According to r2SCAN+rVV10, C22H20B2F8N4 (P-1, no. 2) has a hole mass (at 3° from [1−11]) of 1.6 m_e, a hole mass (at 22° from [110]) of 2.3 m_e and a hole mass (at 20° from [1−1−1]) of 33 m_e.
At the r2SCAN+U level, KLuCoO3 (Cmcm, no. 63) shows a net magnetic moment of 0.00 μB/atom.
According to r2SCAN+rVV10 shifted to the HSE06 gap, Tl2MgNpS4 (P2/m, no. 10) has a refractive index at long wavelengths of 2.66, an electronic permittivity of 7.08, a refractive index at 589 nm of 2.95, a birefringence at long wavelengths of 0.143, a birefringence at 589 nm of 0.171 and an onset of direct absorption at 1 per μm of 2.22 eV.
At the r2SCAN level, CaPd3B (Cmcm, no. 63) shows a unscreened plasma energy of free electrons of 3.72 eV, a least unscreened plasma energy over polarisations of 2.74 eV, a lowest plasmon of 12.09 eV, a sunlight absorbed by an opaque piece of 45 %, a daylight through a 10 nm film of 24 % and a width of hyperbolic range of 0.00 eV.
At the r2SCAN with spin–orbit coupling level, KLiIn2O4 (Cmcm) shows a valence spin splitting of 0.00 meV, a valence spin splitting coefficient α of 0.00 eV Å, a conduction spin splitting of 0.00 meV and a conduction spin splitting coefficient α of 0.00 eV Å.
At the r2SCAN+rVV10 level, TcI3Br (P2_1/m, no. 11) shows an electron density of states mass of 5.6 m_e, an effective density of conduction states at 300 K of 3.3e+20 per cm³, a distance to the next conduction band of its spin of 0.13 eV, a hole mass of 1.7 m_e, a hole density of states mass of 1.8 m_e and an effective density of valence states at 300 K of 5.9e+19 per cm³.
According to r2SCAN, ordered K0.8Na0.2H (R-3m, no. 166) has an electron mass (in the ab plane) of 0.51 m_e and an electron mass (along c) of 0.60 m_e.
At the r2SCAN level, Cs2Li2CdCl6 (C2/m, no. 12) shows a r2SCAN gap without the coupling of 4.51 eV.